Calculated properties

## nitrogen vacancy with an added oxygen atom near the interface of Si$_3$N$_4$ deposited on the polar faces of GaN, Si$_3$N$_4$/GaN interface #2 (N-polar, (000$\bar{1}$)), 1.4 Å on the amorphous Si$_3$N$_4$ side
HSE results
remark: one site in one model; this method missed its lab check
transition level above valence band of GaN (+1/-1): 2.54 eV

## oxygen vacancy with an added hydrogen atom near the interface of SiO$_2$ deposited on the polar faces of GaN, SiO$_2$/GaN interface #1 (Ga-polar, (0001)), 2.5 Å on the amorphous SiO$_2$ side
r²SCAN results
remark: one site in one model; the passivant doesn't stay bonded at the defect; the defect moves or rebonds away from this site; the same calculation in HSE06 missed its lab check
transition level above valence band of GaN (+3/+1): 0.91 eV